Simulation summary

BaK2Si4 (space group Ima2), +1.5% biaxial strain in the (001) plane by DFT-PBE -> longest distance from Si to its first shell of neighbours 2.466 Å, strain normal to the (001) plane -1.226 %